Al$_{3}$NiPtRh (space group #139) was studied in r2SCAN meta-GGA (remark: doubtful: the cell and its end members may not have kept one structure), where its ΔE$_{mix}$ vs. P4/mmm Rh$_{2}$NiAl$_{3}$ and P4/mmm Pt$_{2}$NiAl$_{3}$ equals -4.893 meV per atom.